We ran hybrid DFT (HSE06) on Ba2Cu3AgO4 (#12) and found that its calculated bandgap energy is 2.9 eV.